First-principles data

formula; space group; theory; result; measured
LiMgRhF6; P42nm; r2SCAN; "field gradient Vzz (Li) 0.032 ×10²¹ V/m²; field gradient's asymmetry (Li) 0.80; quadrupole coupling size (Li) 0.031 MHz; highest NQR line (Li) 0.017 MHz; field gradient Vzz (Mg) 0.59 ×10²¹ V/m²; field gradient's asymmetry (Mg) 0.56"; -
Fe3 Ga1 N1; Cmcm; r2SCAN; "nearest neighbours (Fe–N) 1.96 Å; nearest neighbours (Fe–Ga) 2.43 Å"; -
Ba4 O1 S1 Se2; Imma; r2SCAN+rVV10; "gap slope with pressure -50.0 meV/GPa; calculated gap slope with log volume 2.30 eV; calculated least direct gap slope with log volume 2.30 eV; hydrostatic bulk modulus 46.0 GPa"; -
beta-Ag₂MoO₄; -; r2SCAN; "energy above hull 0.0 meV/atom; cohesive energy 4.56 eV/atom; density 6.21 g/cm³"; density 6.18 g/cm³ (cubic, 298 K)
Au1 Pt5 Y6; Cmmm; r2SCAN; "reflectance (450 nm) 29 %; reflectance (550 nm) 46 %; reflectance (633 nm) 48 %; reflectance (650 nm) 48 %"; -
As1 Ca1 O5 V1; P2₁; HSE06; calculated least direct gap 2.33 eV; -
O12 V1 Y6; R3̄; r2SCAN; "electrons per atom (filled shells, Y 4d) 1.2; band centre from the Fermi level (filled shells, Y 4d) -2.40 eV; electrons per atom (filled shells, V 3d) 2.8; band centre from the Fermi level (filled shells, V 3d) -3.47 eV; electrons per atom (filled shells, O 2p) 4.9; band centre from the Fermi level (filled shells, O 2p) -1.82 eV"; -
B2 Cl1 O6 Ra2 Y1; P2₁/m; r2SCAN; "nearest neighbours (B–O) 1.36 Å; nearest neighbours (Y–O) 2.26 Å; nearest neighbours (Ra–O) 2.72 Å; nearest neighbours (Ra–Cl) 3.22 Å"; -